Simulation summary

We ran HSE06 on the Sr$_\text{La}$ defect (site 1 of 2) in La$_6$PtSe$_5$ (C2/m, monoclinic) (site fraction 1/18) and found that its density of states within about 0.4 eV of the Fermi level is 0.473 states/eV per atom. We ran HSE06 on the Sb$_\text{Nb}$ defect in NbPt$_2$ (Immm, orthorhombic) (site fraction 1/9) and found that its density of states within about 0.4 eV of the Fermi level is 0.440 states/eV per atom. We ran HISS on the Mo$_\text{As}^{0}$ defect in ordered MoAs$_{0.5}$P$_{0.5}$ (P$\bar{6}$m2, hexagonal) (36-atom supercell) and found that its density of states within about 0.4 eV of the Fermi level is 0.324 states/eV per atom. When Fe$_4$NbTi (F$\bar{4}$3m, cubic) is calculated with PBEsol, the density of states within about 0.4 eV of the Fermi level is 1.308 states/eV per atom, the spin polarisation near the Fermi level is -9.50 % and the largest spin moment on one atom is 1.019 μB. We ran r²SCAN on Mn substituting for Cr in FrCrN2 (Fd-3m) (1 in 8) and found that its density of states within about 0.4 eV of the Fermi level is 0.397 states/eV per atom. When Sr2MgIr4Sb3 (C222) is calculated with PBEsol, the density of states within about 0.4 eV of the Fermi level is 0.515 states/eV per atom. When the V$_\text{Si}^{0}$ defect in GaRh$_2$SiY (P4/nmm, tetragonal) (30-atom supercell) is calculated with r²SCAN, the density of states within about 0.4 eV of the Fermi level is 0.500 states/eV per atom. When the Zr$_\text{In}^{0}$ defect in CInNZr$_3$ (P$\bar{3}$m1, trigonal) (36-atom supercell) is calculated with BEEF-vdW, the density of states within about 0.4 eV of the Fermi level is 0.450 states/eV per atom.